pristine Ru(0001), full inhibitor layer of (3-aminopropyl)triethoxysilane (bound by APTES → SiC9H22NO3* + ½ H2), 1.57 nm² supercell, coverage of 1.3 molecules/nm²
functional: optB88-vdW//r2SCAN+rVV10
remark: r2SCAN+rVV10 missed its lab check on layers' densities and losses
average energy change of the reaction per molecule: -2.22 eV
ΔE for re-adding the most weakly bound molecule to the layer: -1.95 eV